DFT results

gaseous GeMe2(NCO) (name: (isocyanato)dimethylgermanium) was studied in ωB97M-V//ωB97X-D3(BJ) (remark: not checked against measurements), where its adiabatic ionization energy equals 6.79 eV. gaseous AlMe(nBu) (name: butyl(methyl)aluminium) was studied in B2GP-PLYP-D3(BJ)//ωB97X-D3(BJ), where its adiabatic ionization energy equals 5.62 eV. Within ωB97M-V//ωB97X-D3(BJ), gaseous TaF3(NHtBu) (name: (tert-butylamido)trifluorotantalum) (remark: not checked against measurements) is found to have an adiabatic ionization energy of 6.27 eV. Within CCSD(T)//ωB97X-D3(BJ), gaseous As(tBu)Cl2 (name: (tert-butyl)dichloroarsine) (remark: not checked against measurements) is found to have an adiabatic ionization energy of 8.90 eV, an adiabatic electron affinity of 1.22 eV and an anion vertical detachment energy of 2.95 eV. Within r2SCAN-D4//ωB97X-D3(BJ), gaseous CNMe (name: methyl isocyanide) is found to have an adiabatic ionization energy of 11.06 eV. gaseous SnCl2(OiPr) (name: dichloro(isopropoxo)tin) was studied in r2SCAN-D4//ωB97X-D3(BJ) (remark: not checked against measurements; the ion is at best metastable), where its adiabatic ionization energy equals 8.15 eV. gaseous Sn (name: tin atom) was studied in ωB97M-V//ωB97X-D3(BJ) (remark: not checked against measurements; an atom's spin-orbit lowering may be too small), where its adiabatic ionization energy equals 7.04 eV. gaseous SiClBr3 (name: tribromochlorosilane) was studied in r2SCAN-D4//ωB97X-D3(BJ), where its adiabatic ionization energy equals 10.17 eV. gaseous SiOFBr (name: bromofluorooxosilicon) was studied in r2SCAN-D4//ωB97X-D3(BJ), where its adiabatic ionization energy equals 10.75 eV. Within r2SCAN-D4//ωB97X-D3(BJ), gaseous MeCHO (name: acetaldehyde) is found to have an adiabatic ionization energy of 9.86 eV. gaseous Ga(iPr)3 (name: triisopropylgallium) was studied in B2GP-PLYP-D3(BJ)//ωB97X-D3(BJ) (remark: not checked against measurements), where its adiabatic ionization energy equals 7.41 eV, its adiabatic electron affinity equals 0.11 eV and its anion vertical detachment energy equals 0.80 eV. gaseous GaF (name: gallium monofluoride) was studied in r2SCAN-D4//ωB97X-D3(BJ) (remark: not checked against measurements), where its adiabatic ionization energy equals 10.48 eV. Within ωB97M-V//ωB97X-D3(BJ), gaseous GaH2Me (name: dihydrido(methyl)gallium) (remark: not checked against measurements) is found to have an adiabatic ionization energy of 9.32 eV, an adiabatic electron affinity of 0.05 eV and an anion vertical detachment energy of 0.70 eV. Within r2SCAN-D4//ωB97X-D3(BJ), gaseous Mo(OMe) (name: methoxomolybdenum) (remark: not checked against measurements) is found to have an adiabatic ionization energy of 7.18 eV, a vertical electron affinity of 0.42 eV, an adiabatic electron affinity of 0.48 eV and an anion vertical detachment energy of 0.49 eV. gaseous GaH2(NiPr2) (name: (diisopropylamido)dihydridogallium) was studied in ωB97M-V//ωB97X-D3(BJ) (remark: not checked against measurements), where its adiabatic ionization energy equals 7.42 eV. Within CCSD(T)//ωB97X-D3(BJ), gaseous Ir(NH2)2 (name: diamidoiridium) (remark: not checked against measurements; a ground state's spin is unsure) is found to have an adiabatic ionization energy of 8.09 eV. Within ωB97M-V//ωB97X-D3(BJ), gaseous Rh(OH2) (name: aquarhodium) (remark: not checked against measurements; a ground state's spin is unsure; a structure keeps a stray imaginary mode) is found to have an adiabatic ionization energy of 6.20 eV. Within PBE0-D3(BJ)//ωB97X-D3(BJ), gaseous BEtCl (name: chloro(ethyl)boron) is found to have an adiabatic ionization energy of 6.65 eV. gaseous O3 (name: ozone) was studied in r2SCAN-D4//ωB97X-D3(BJ) (remark: not checked against measurements; DFT may falsely share the charge between the ion's pieces), where its adiabatic ionization energy (the cation is much stretched) equals 11.96 eV. Within ωB97M-V//ωB97X-D3(BJ), gaseous C6HF4 (SMILES Fc1[c]cc(F)c(F)c1F) (remark: not checked against measurements) is found to have an adiabatic ionization energy of 9.45 eV. Within r2SCAN-D4//ωB97X-D3(BJ), gaseous thiophene is found to have an adiabatic ionization energy of 8.61 eV. gaseous InCl2(NSi2H6) (name: dichloro(disilylamido)indium) was studied in r2SCAN-D4//ωB97X-D3(BJ) (remark: not checked against measurements; the ion is at best metastable), where its adiabatic ionization energy equals 8.92 eV. gaseous GeCl3(PMe3) (name: trichloro(trimethylphosphine)germanium) was studied in ωB97M-V//ωB97X-D3(BJ) (remark: not checked against measurements), where its adiabatic ionization energy equals 5.74 eV. Within B2GP-PLYP-D3(BJ)//ωB97X-D3(BJ), gaseous BCl2(NMe2) (name: dichloro(dimethylamino)borane) (remark: not checked against measurements) is found to have an adiabatic ionization energy of 9.12 eV.